Calculated properties

| crystal | space group | measured | method | calculated band-gap energy [eV] |
|---|---|---|---|---|
| Nb2MoO8 | P1 | - | r2SCANh | 3.20 |
| CaCuN | P4/mmm | - | HSE06 | 0.44 |
| AgCd2InS4 | I-42m | - | r2SCAN | 1.11 |
| monoclinic PbSnS₂ | P2₁/m, #11 | PbSnS2 (Pnma): optical gap = 1.05 eV | HSE06 | 1.21 |